* orthorhombic AlGaAuCa in Cmc2$_1$: r²SCAN single-crystal elastic constant C11 150 GPa, single-crystal elastic constant C12 51.0 GPa, single-crystal elastic constant C13 68.6 GPa, single-crystal elastic constant C22 136 GPa, single-crystal elastic constant C23 32.1 GPa, single-crystal elastic constant C33 119 GPa
* monoclinic Ga$_3$Au$_2$Y in C2/m: r²SCAN single-crystal elastic constant C11 146 GPa, single-crystal elastic constant C12 84.3 GPa, single-crystal elastic constant C13 67.3 GPa, single-crystal elastic constant C22 150 GPa, single-crystal elastic constant C23 76.4 GPa, single-crystal elastic constant C33 134 GPa
* tetragonal SnTa$_3$ in P4/mmm: r²SCAN single-crystal elastic constant C11 248 GPa, single-crystal elastic constant C12 156 GPa, single-crystal elastic constant C13 171 GPa, single-crystal elastic constant C33 209 GPa, single-crystal elastic constant C44 137 GPa, single-crystal elastic constant C66 12.6 GPa
* orthorhombic GaFe$_2$ScC in Cmcm: r²SCAN single-crystal elastic constant C44 39.2 GPa, single-crystal elastic constant C55 89.5 GPa, single-crystal elastic constant C66 55.0 GPa
* C9H24Cl2N2O in P-1: r2SCAN+rVV10 single-crystal elastic constant C11 18.7 GPa, single-crystal elastic constant C12 13.7 GPa, single-crystal elastic constant C13 7.3 GPa, single-crystal elastic constant C22 22.8 GPa, single-crystal elastic constant C23 5.8 GPa, single-crystal elastic constant C33 23.9 GPa
* orthorhombic ZnSO$_4$ in Cmcm: r²SCAN single-crystal elastic constant C11 206 GPa, single-crystal elastic constant C12 63.5 GPa, single-crystal elastic constant C13 53.9 GPa, single-crystal elastic constant C22 139 GPa, single-crystal elastic constant C23 37.1 GPa, single-crystal elastic constant C33 101 GPa
* ScZrN in P3m1: r²SCAN single-crystal elastic constant C11 269 GPa, single-crystal elastic constant C12 53.6 GPa, single-crystal elastic constant C13 55.6 GPa, single-crystal elastic constant C33 233 GPa, single-crystal elastic constant C44 17.2 GPa, single-crystal elastic constant C14 23.3 GPa
* monoclinic Bi$_2$InZnBa in C2/m: r2SCAN+rVV10 (remark: elastically unstable) single-crystal elastic constant C11 38.7 GPa, single-crystal elastic constant C12 21.5 GPa, single-crystal elastic constant C13 13.4 GPa, single-crystal elastic constant C22 51.1 GPa, single-crystal elastic constant C23 18.7 GPa, single-crystal elastic constant C33 56.9 GPa
* cubic VNb$_3$Sr$_4$O$_{12}$ in Im$\bar{3}$m: r2SCAN+U single-crystal elastic constant C11 334 GPa, single-crystal elastic constant C12 87.4 GPa, single-crystal elastic constant C44 80.9 GPa
* orthorhombic NdPS in Pnma: r²SCAN single-crystal elastic constant C11 166 GPa, single-crystal elastic constant C12 19.9 GPa, single-crystal elastic constant C13 48.3 GPa, single-crystal elastic constant C22 193 GPa, single-crystal elastic constant C23 40.1 GPa, single-crystal elastic constant C33 144 GPa
* orthorhombic CuPt$_2$Mg$_3$ in Cmmm: r²SCAN single-crystal elastic constant C11 172 GPa, single-crystal elastic constant C12 53.0 GPa, single-crystal elastic constant C13 110 GPa, single-crystal elastic constant C22 168 GPa, single-crystal elastic constant C23 109 GPa, single-crystal elastic constant C33 121 GPa
* MgGe2O5 in P-1: r²SCAN single-crystal elastic constant C45 3.6 GPa, single-crystal elastic constant C46 2.3 GPa, single-crystal elastic constant C56 18.9 GPa
* tetragonal Ag$_4$CuSc$_5$ in P4/mmm: r²SCAN single-crystal elastic constant C11 122 GPa, single-crystal elastic constant C12 72.7 GPa, single-crystal elastic constant C13 75.3 GPa, single-crystal elastic constant C33 122 GPa, single-crystal elastic constant C44 49.2 GPa, single-crystal elastic constant C66 45.6 GPa
* rhombohedral Bi$_2$Sb$_2$S$_3$ in R$\bar{3}$m: r2SCAN+rVV10 single-crystal elastic constant C11 94.4 GPa, single-crystal elastic constant C12 30.1 GPa, single-crystal elastic constant C13 25.6 GPa, single-crystal elastic constant C33 29.0 GPa, single-crystal elastic constant C44 23.0 GPa, single-crystal elastic constant C14 13.5 GPa
* tetragonal AuIr$_3$La$_2$Ge$_4$ in P$\bar{4}$m2: r²SCAN (remark: elastically unstable) single-crystal elastic constant C11 207 GPa, single-crystal elastic constant C12 94.5 GPa, single-crystal elastic constant C13 123 GPa, single-crystal elastic constant C33 220 GPa, single-crystal elastic constant C44 51.8 GPa, single-crystal elastic constant C66 -1.8 GPa
* tetragonal Ag$_4$Mg$_2$La in I4/mmm: r²SCAN single-crystal elastic constant C11 114 GPa, single-crystal elastic constant C12 66.8 GPa, single-crystal elastic constant C13 37.5 GPa, single-crystal elastic constant C33 119 GPa, single-crystal elastic constant C44 20.0 GPa, single-crystal elastic constant C66 26.6 GPa
* monoclinic PtCuSe$_4$ in P2/m: r²SCAN single-crystal elastic constant C11 74.1 GPa, single-crystal elastic constant C12 42.4 GPa, single-crystal elastic constant C13 17.3 GPa, single-crystal elastic constant C22 152 GPa, single-crystal elastic constant C23 18.9 GPa, single-crystal elastic constant C33 34.7 GPa
* orthorhombic Hf$_2$SeS$_2$ in Immm: r²SCAN single-crystal elastic constant C11 153 GPa, single-crystal elastic constant C12 19.7 GPa, single-crystal elastic constant C13 73.7 GPa, single-crystal elastic constant C22 293 GPa, single-crystal elastic constant C23 20.1 GPa, single-crystal elastic constant C33 126 GPa
* monoclinic Sc$_4$GeAsTe$_2$ in P2/m: r²SCAN single-crystal elastic constant C44 58.6 GPa, single-crystal elastic constant C55 58.4 GPa, single-crystal elastic constant C66 51.0 GPa, single-crystal elastic constant C15 -14.8 GPa, single-crystal elastic constant C25 14.8 GPa, single-crystal elastic constant C35 -0.2 GPa
* orthorhombic MoBaOF$_4$ in Pbcm: r2SCAN+U single-crystal elastic constant C44 30.9 GPa, single-crystal elastic constant C55 24.3 GPa, single-crystal elastic constant C66 22.7 GPa
* monoclinic V$_2$Nb$_2$C$_3$ in C2/m: r²SCAN single-crystal elastic constant C44 153 GPa, single-crystal elastic constant C55 106 GPa, single-crystal elastic constant C66 213 GPa, single-crystal elastic constant C15 31.8 GPa, single-crystal elastic constant C25 -26.0 GPa, single-crystal elastic constant C35 14.2 GPa
* Sc4Ir2Al in R-3m: r²SCAN single-crystal elastic constant C11 161 GPa, single-crystal elastic constant C12 109 GPa, single-crystal elastic constant C13 88.3 GPa, single-crystal elastic constant C33 174 GPa, single-crystal elastic constant C44 47.2 GPa, single-crystal elastic constant C14 5.2 GPa
* NpGa4 in Imma: r²SCAN single-crystal elastic constant C11 125 GPa, single-crystal elastic constant C12 50.0 GPa, single-crystal elastic constant C13 56.8 GPa, single-crystal elastic constant C22 140 GPa, single-crystal elastic constant C23 32.3 GPa, single-crystal elastic constant C33 159 GPa
* CaTi2O5 in Cmcm: r²SCAN single-crystal elastic constant C11 263 GPa, single-crystal elastic constant C12 149 GPa, single-crystal elastic constant C13 106 GPa, single-crystal elastic constant C22 197 GPa, single-crystal elastic constant C23 91.8 GPa, single-crystal elastic constant C33 210 GPa